First-principles data

| compound | space group | case | theory | remark | result |
|---|---|---|---|---|---|
| CaTaWC | Cmcm | - | r2SCAN | - | formation energy -0.26 eV/atom |
| KFeSiO$_{4}$ | Cc | - | r2SCAN+U | - | volume 15.2 Å³/atom |
| Sr5Bi6NiO12Br6 | Amm2 | - | r2SCAN+rVV10 | - | shear modulus 28 GPa; Young's modulus 71 GPa |
| Cs8CrO5(N3)3F | P1 | - | r2SCAN+rVV10 | - | bulk modulus 18 GPa |
| TmFeO3 | Pnma | (121) surface | r2SCAN+U | - | surface energy 1.38 J/m2 |
| Fe$_{5}$Co$_{3}$Al$_{20}$ | Amm2 | double counting: fixed, bands: pbesol, kelvin: 600 | PBEsol+DMFT at 600 K with a fixed double counting, paramagnetic | - | paramagnet's gap by DMFT 0.0 eV; mass enhancement by DMFT 1.54; electronic heat capacity coefficient γ by DMFT, per formula unit 75.5 mJ/(mol K²); paramagnet's largest lasting local moment along one axis by DMFT 0.62 μB; largest instantaneous local moment along one axis by DMFT 1.78 μB |
| Pd$_{2}$SnRuTe$_{6}$ | Pm | - | r2SCAN+rVV10 | - | density 8.09 g/cm³; energy above competing phases 25 meV/atom; cohesive energy 3.76 eV/atom; states at Fermi level 0.32 per eV per atom |
| LiGeTe$_{2}$ | P$\bar{1}$ | - | DD-r2SCANH with spin-orbit coupling | - | computed band gap 1.08 eV |
| Ca$_{2}$TaWO$_{6}$ | P2$_{1}$/c | - | HSE06 | - | computed band gap 1.34 eV |
| TeS$_{2}$ | C2 | nonmagnetic calculation | r2SCAN+rVV10 | - | density 3.94 g/cm³; cohesive energy 2.83 eV/atom |
| YTa$_{3}$N$_{6}$ | Ia$\bar{3}$ | - | r2SCAN | - | magnetic moment 0.00 μB/atom |
| Nb$_{2}$Te$_{3}$ | Cmc2$_{1}$ | nonmagnetic calculation | r2SCAN+rVV10 | - | formation energy -0.52 eV/atom |
| Mn11W3N14 | C2 | - | r2SCAN | - | largest atomic moment 3.69 μB; magnetisation 0.00 T; size of the spin polarisation at Fermi level 0.00 %; lead of parallel spins over the best other order -345 meV per magnetic atom |
| orthorhombic Ca₂LaGaS₅ | Cmc2₁, No. 36 | - | r2SCAN | - | formation energy -1.99 eV/atom |
| V$_{3}$PdAu$_{2}$ | Pmmn | - | r2SCAN | the magnetic order is undecided | largest atomic moment 1.49 μB; magnetisation 0.00 T; size of the spin polarisation at Fermi level 0.00 % |
| Ti$_{3}$MnFe$_{2}$N | Fd$\bar{3}$m | - | PBEsol | - | shear modulus 133 GPa; Young's modulus 333 GPa |
| Pd$_{2}$Ir$_{2}$S$_{5}$ | P1 | - | r2SCAN+rVV10 | - | magnetic moment 0.00 μB/atom |
| BaLa$_{5}$Ir$_{3}$ | P2$_{1}$/m | - | r2SCAN | - | formation energy -0.56 eV/atom |
| NbMn6Os3 | R32 | - | r2SCAN | - | density 10.69 g/cm³; cohesive energy 5.10 eV/atom; states at Fermi level 0.605 per eV per atom |
| FeWCl$_{6}$ | P$\bar{3}$1m | - | r2SCAN+U+rVV10 | the magnetic order is undecided | magnetic moment 0.00 μB/atom |
| MnIrAl | I4/mmm | (101) surface plane | r2SCAN | - | surface energy 2.09 J/m2 |
| GaSe | Pbca | (010) surface plane | r2SCAN+rVV10 | - | surface energy 0.48 J/m2 |
| Be$_{5}$B$_{12}$ | R3m | - | SCAN | - | magnetic moment 0.00 μB/atom |
| tetragonal Sr₃CoTaO₇ | I4mm, No. 107 | - | r2SCAN+U | - | bulk modulus 134 GPa |